First-principles data

Q: What does HISS+SOC give for TaAg2Al2Ge (I4/mmm) (on the lattice of TaNi2Al2Ge)?
A: The electronic density of states near the Fermi level (within about 0.4 eV) is 0.342 states/eV per atom.

Q: What does MS2 give for SrAlGeH (P3m1) (+2% biaxial strain in the (10-10) plane)?
A: The volume is 20.0 Å3/atom.